Simulation summary

Task: estimate the ωB97M-V//r²SCAN+rVV10 result for the reaction Ni(hfac)* + F* → Ni vacancy + NiF(hfac)(g) at a top Ni atom (originally bonded to 5 F) on NiF2 (110) surface (periodic surface cell, 1.20 nm² in area) (remark: not checked against measurements).
Answer: desorption energy of the volatile etch product 5.76 eV

Q: What does ωB97X-D3(BJ) give for gaseous Ru(CO)2(NH3)⁻ (doublet, anion of: amminedicarbonylruthenium)?
A: The zero-point energy is 1.449 eV.

Task: estimate the HSE06 on r²SCAN+rVV10 geometries result for a free-standing (001) film of 8 cation layers cut from polar orthorhombic (Pca21) HfO2 (polar axis c, bare, faces named by its polarization as cut) (remark: not checked against measurements; the film left that phase as it relaxed, and what it became depends on the search; the k-mesh can miss a band edge).
Answer: ionization potential (IP) on the positive-polarization side 8.13 eV, VBM depth below the vacuum level of the negative polar face 8.13 eV, EA (positive polar face) 2.83 eV, χ (P⁻ surface) 2.83 eV and calculated band gap (counting any surface states) 5.30 eV

Q: What does RPBE//r²SCAN+rVV10 give for the reaction Cl(g) → Cl(surface) on Ru(0001) precovered with 1/4 ML O in hcp hollow sites (2×2) after adsorption of 4.0 Cl atoms per nm² (periodic surface cell, 1.01 nm² in area) (remark: r2SCAN+rVV10 missed its lab check; a rebuilt layer, which a real surface needn't reach)?
A: The mean ΔE_rxn from zero up to this coverage is -2.85 eV.

Q: What does scalar-relativistic Hartree-Fock give for the Cr + Pt system (two neutral atoms in free space) (ΔE = E_pair − ΣE_atom, lowest electronic state identified) (remark: not checked against measurements)?
A: The V(r = 0.7 Å) is 721.7 eV, the V(r = 0.8 Å) is 412.5 eV and the V(r = 0.9 Å) is 244.6 eV.

Task: estimate the r²SCAN+rVV10 result for a 6-layer stack of InSe in AbbA BccB CaaC AbbA BccB CaaC stacking (bottom-up stacking notation, uppercase anions) (remark: not checked against measurements).
Answer: layer-resolved CBM weight (layer 5, numbered bottom to top) 18 % and layer-resolved CBM weight (layer 6, numbered bottom to top) 11 %

Q: What does transition-state theory on r²SCAN-D4//PBE0-D3(BJ) give for the gas-phase reaction W(NEt2)6 + NH3 → W(NH2)(NEt2)5 + HNEt2 (remark: not checked against measurements; the barrier from the reactants' complex may be much higher)?
A: The log10 of the pseudo-first-order rate coefficient (s⁻¹) at 200 °C under 100 Pa of the co-reactant is -29.2, the log10 of the pseudo-first-order rate coefficient (s⁻¹) at 300 °C under 100 Pa of the co-reactant is -23.8 and the log10 of the pseudo-first-order rate coefficient (s⁻¹) at 400 °C under 100 Pa of the co-reactant is -20.0.

Q: What does ωB97M-V//ωB97X-D3(BJ) give for gaseous Ni(N2) (name: (dinitrogen)nickel) (remark: not checked against measurements; the double hybrid and the other functionals disagree)?
A: The electron affinity (vertical) is 0.37 eV.